Calculated properties

crystal  space group  theory  calculated electronic band gap [eV]
CuZnP$_{2}$O$_{7}$  P2$_{1}$/c  HSE06  4.2
tetradymite (Bi14Te13S8)  R-3  HSE06  0.8
CaAg2TiS4  I-42m  HSE06  2.3
Na4NiMn3S8  R-3m  r2SCAN  0.0
Na4LiIO6  C2/m  HSE06  4.1
SrZr(BO$_{3}$)$_{2}$  R$\bar{3}$  HSE06  6.5
SrRuAl$_{4}$  Pmma  r2SCAN  0.0
Sc$_{4}$RhInGa$_{2}$  R$\bar{3}$m  r2SCAN  0.0
Sr$_{2}$Pd$_{4}$AuGa$_{3}$  P$\bar{4}$m2  r2SCAN  0.0
NaCmBr4  P-1  r²SCAN+rVV10  3.3
Pd6AuBi3  C2/m  r2SCAN  0.0
LiNiPa2S5  Cmc21  HSE06  0.4